Calculated properties

compound	case	theory	remark	result
(001)-oriented anatase TiO₂ after surface hydroxylation (4.7 × 10¹⁴ terminal OH groups/cm²)	O atom (in HI2OTi; bonded to H and Ti, and to Ti of the surface; donating an H bond to O) of the adsorbed product of the step O-TiI3* + H2O → O-TiI2(OH)* + HI (earlier: TiI4 binds at O-H and loses I as HI), adsorbate coverage of 0.78 per nm²	r2SCAN ΔSCF on r2SCAN+rVV10 geometries	its lab check passed, but had no case like this; the real surface's full reconstruction is left out; the product may have lower forms	O 1s core ionization energy (relative to the vacuum level of the surface with no adsorbate, calibrated using one experimental peak) 536.46 eV; EB(O 1s) − EB(substrate O 1s) 0.81 eV; initial-state part of BE(O 1s) − BE(substrate O 1s) 0.00 eV; final-state contribution to the O 1s core-level shift relative to the substrate peak 0.81 eV
NH/TiN(111) (1 ML, bulk-continuation N sites)	O atom (bonded to O, and to Ti of the surface; one of 2 alike) of intact adsorbed O2, adsorbate coverage of 1.08 per nm²	RPBE ΔSCF on r2SCAN+rVV10 geometries	its lab check passed, but had no case like this; an idealized termination; a bond of the surface opens	binding energy of the O 1s photoemission line (zero at the Fermi level, calibrated using one measured line) 531.00 eV
HfO₂(001) (monoclinic, hydroxylated, bridging OH at 7.6 nm⁻²)	surface O atom (bonded to H and 2 Hf; donating an H bond to O; 0.2 Å below the adsorbate-free surface's top heavy atom) beside the adsorbed product of the step O-HfCl3* + H2O → O-HfCl2(OH)* + HCl (earlier: HfCl4 binds at O-H and loses Cl as HCl), adsorbate coverage of 0.95 per nm²	r2SCAN ΔSCF on r2SCAN+rVV10 geometries	its lab check passed, but had no case like this; the product may have lower forms	O 1s core ionization energy (relative to the vacuum level of the surface with no adsorbate, calibrated using one experimental peak) 536.26 eV; EB(O 1s) − EB(substrate O 1s) 0.96 eV; initial-state part of BE(O 1s) − BE(substrate O 1s) 0.14 eV; final-state contribution to the O 1s core-level shift relative to the substrate peak 0.82 eV
OH-terminated α-Al₂O₃(0001) with terminal and bridging OH densities of 5.1 and 5.1 nm⁻², respectively	surface O atom (bonded to 3 Al; accepting an H bond from O; 2.4 Å below the adsorbate-free surface's top heavy atom) beside reacted SiMe3Cl (split into C3H9Si (on O) and Cl (on Al)), adsorbate coverage of 0.73 per nm²	HSE06 ΔSCF on r2SCAN+rVV10 geometries	its lab check passed, but had no case like this; other products may be lower	O 1s core ionization energy (relative to the vacuum level of the surface with no adsorbate, calibrated using one experimental peak) 536.33 eV; EB(O 1s) − EB(substrate O 1s) -0.15 eV
hydroxylated wurtzite ZnO(0001), with 5.6 bridging OH per nm²	surface O atom (bonded to H and 2 Zn; accepting an H bond from O; 0.2 Å above the adsorbate-free surface's top heavy atom) beside the adsorbed product of the step O-InEt2* + H2O → O-InEt(OH)* + C2H6 (earlier: InEt3 binds at O-H and loses Et as C2H6), coverage 0.92 per nm²	HSE06 ΔSCF on r2SCAN+rVV10 geometries	its lab check passed, but had no case like this; the slab has an unscreened polarization field; the slab's own field lowers the top's lines by roughly 0.2 eV against the substrate's; the product may have lower forms	O 1s core ionization energy (relative to the vacuum level of the surface with no adsorbate, calibrated using one experimental peak) 534.48 eV; EB(O 1s) − EB(substrate O 1s) 1.36 eV
ZrO₂(1̄11) (monoclinic, hydroxylated, bridging OH at 4.5 nm⁻²)	O atom (bonded to C; accepting an H bond from O) of intact adsorbed RuCpEt(CO)2, adsorbate coverage of 0.75 per nm²	HSE06 ΔSCF on r2SCAN+rVV10 geometries	its lab check passed, but had no case like this	O 1s core ionization energy (relative to the vacuum level of the surface with no adsorbate, calibrated using one experimental peak) 538.55 eV; EB(O 1s) − EB(substrate O 1s) 3.92 eV
bare Cu₂O(111) surface	surface O atom (bonded to 3 Cu, and to Si of the adsorbate; 0.2 Å above the adsorbate-free surface's top heavy atom) beside reacted Si2Cl6 (split into Cl4Si2 (on Cu and O) and 2 × Cl (on Cu)), adsorbate coverage of 0.81 per nm²	r2SCAN ΔSCF on r2SCAN+rVV10 geometries	its lab check passed, but had no case like this; another termination may be more stable; the surface is metastable, as it has a lower form; other products may be lower	O 1s core ionization energy (relative to the vacuum level of the surface with no adsorbate, calibrated using one experimental peak) 536.63 eV; EB(O 1s) − EB(substrate O 1s) 0.89 eV; initial-state part of BE(O 1s) − BE(substrate O 1s) 0.15 eV; final-state contribution to the O 1s core-level shift relative to the substrate peak 0.74 eV
pristine Pd(111)	O atom (bonded to Ru) of intact adsorbed RuO4, adsorbate coverage of 0.95 per nm²	RPBE ΔSCF on r2SCAN+rVV10 geometries	its lab check passed, but had no case like this; a charge-transfer final state, so the main line may lie higher	binding energy of the O 1s photoemission line (zero at the Fermi level, calibrated using one measured line) 529.09 eV
amorphous Si₃N₄ terminated with 4.3 F and 4.3 NH per nm²	O atom (bonded to H and C, and to Si of the surface; donating an H bond to N) of intact adsorbed MeOH, adsorbate coverage of 0.86 per nm²	r2SCAN ΔSCF on r2SCAN+rVV10 geometries	its lab check passed, but had no case like this; one small patch, and a learned potential made the glass; the surface is metastable, as it has a lower form	O 1s core ionization energy (relative to the vacuum level of the surface with no adsorbate, calibrated using one experimental peak) 538.91 eV
(101)-oriented α-cristobalite SiO₂ with a single-silanol surface concentration of 4.9 × 10¹⁴ cm⁻²	O atom (in C10H10LaO3; bonded to 2 O) of the adsorbed product of the step O-La(C5H5)2* + O3 → O-La(C5H5)(C5H5O3)* (earlier: LaCp3 binds at O-H and loses Cp as CpH), adsorbate coverage of 0.61 per nm²	PBEsol ΔSCF on r2SCAN+rVV10 geometries	its lab check passed, but had no case like this; the product may have lower forms; less sure, as electrons probably drifted into a level that the hole pulls down	O 1s core ionization energy (relative to the vacuum level of the surface with no adsorbate, calibrated using one experimental peak) 539.36 eV; EB(O 1s) − EB(substrate O 1s) 1.42 eV
W(110) slab with a p(2×1) array of O adatoms in threefold-coordinated hollows (½ monolayer)	surface O atom (bonded to 3 W, and to Si of the adsorbate; 0.3 Å above the adsorbate-free surface's top heavy atom) beside the adsorbed product of the step SiMe3(NMe2) → SiMe3* + NMe2*, adsorbate coverage of 0.88 per nm²	PBEsol ΔSCF on r2SCAN+rVV10 geometries	its lab check passed, but had no case like this; the product may have lower forms	binding energy of the O 1s photoemission line (zero at the Fermi level, calibrated using one measured line) 531.90 eV
hydroxylated bixbyite In₂O₃(111) surface with 3.4 bridging OH groups per nm²	surface O atom (bonded to 3 In, and to In of the adsorbate; 0.4 Å below the adsorbate-free surface's top heavy atom) beside the adsorbed product of the step O-InMe2* + O3 → O-InMe(CH2-OOOH)* (earlier: InMe3 binds at O-H and loses Me as CH4), adsorbate coverage of 0.56 per nm²	HSE06 ΔSCF on r2SCAN+rVV10 geometries	its lab check passed, but had no case like this; the product may have lower forms	O 1s core ionization energy (relative to the vacuum level of the surface with no adsorbate, calibrated using one experimental peak) 534.22 eV; EB(O 1s) − EB(substrate O 1s) 0.39 eV
Mo(110) slab with a p(2×1) array of O adatoms in threefold-coordinated hollows (½ monolayer)	surface O atom (bonded to 3 Mo, and to Si of the adsorbate; 0.2 Å above the adsorbate-free surface's top heavy atom) beside the adsorbed product of the step SiH3(NiPr2) → SiH3* + NiPr2*, adsorbate coverage of 0.89 per nm²	r2SCAN ΔSCF on r2SCAN+rVV10 geometries	its lab check passed, but had no case like this; the product may have lower forms	binding energy of the O 1s photoemission line (zero at the Fermi level, calibrated using one measured line) 531.70 eV
Ir(111)-(2×2)-O (θ = 1/4, fcc sites)	surface O atom (bonded to C of the adsorbate; 2.3 Å above the adsorbate-free surface's top heavy atom) beside reacted Cr(CO)6 (split into C4CrO4 (on Ir), CO2 (with O from the slab, with no bond to the surface) and CO (on Ir)), adsorbate coverage of 0.98 per nm²	PBEsol ΔSCF on r2SCAN+rVV10 geometries	its lab check passed, but had no case like this; other products may be lower	binding energy of the O 1s photoemission line (zero at the Fermi level, calibrated using one measured line) 533.38 eV
amorphous InGaZnO₄ bearing 6.9 OH groups per square nanometer	surface O atom (bonded to Ga and Zn, and to Hf of the adsorbate; 0.7 Å below the adsorbate-free surface's top heavy atom) beside the adsorbed product of the step O-Hf(NEtMe)3* + H2O → O-Hf(NEtMe)2(OH)* + HNEtMe (earlier: Hf(NEtMe)4 binds at O-H and loses NEtMe as HNEtMe), adsorbate coverage of 0.86 per nm²	r2SCAN ΔSCF on r2SCAN+rVV10 geometries	its lab check passed, but had no case like this; one small patch, and a learned potential made the glass; the surface is metastable, as it has a lower form; the product may have lower forms	O 1s core ionization energy (relative to the vacuum level of the surface with no adsorbate, calibrated using one experimental peak) 534.95 eV; EB(O 1s) − EB(substrate O 1s) 0.41 eV; initial-state part of BE(O 1s) − BE(substrate O 1s) -0.02 eV; final-state contribution to the O 1s core-level shift relative to the substrate peak 0.43 eV
pristine Cu(111)	O atom (bonded to N, and to Cu of the surface) of intact adsorbed Co(CO)3(NO), adsorbate coverage of 1.14 per nm²	RPBE ΔSCF on r2SCAN+rVV10 geometries	its lab check passed, but had no case like this	binding energy of the O 1s photoemission line (zero at the Fermi level, calibrated using one measured line) 530.38 eV